{"formula": "α-cristobalite SiO2(101) with 4.9 Si-CH3 per nm²", "case": "etch step (*O)3Si(CH3) + HF(g) + NH3(g) → (*O)2SiF(CH3) + *OH + NH3(g) (HF breaking the Si-O back bond, with NH3 as the proton's relay), in-plane cell area of 1.63 nm²", "xc": "HSE06-D3(BJ)//r²SCAN+rVV10 with a ωB97M-V cluster correction", "remark": "not checked against measurements", "co-adsorption energy of the two reactant molecules (negative if bound) [eV]": -0.90, "ΔE_rxn with reactants and products at infinite separation [eV]": 0.08, "reaction energy before product desorption (relative to isolated reactants) [eV]": -0.08}